First-principles data

We ran PBEsol on Rb2PdF2I2 in Pmm2 and found that its maximum zone-centre vibrational frequency of the computational cell is 386.8 1/cm.
When Na2GeBr4 in Cmmm (at the lattice parameters of Na2SnBr4) is calculated with HSE06, the theoretical Eg is 3.40 eV.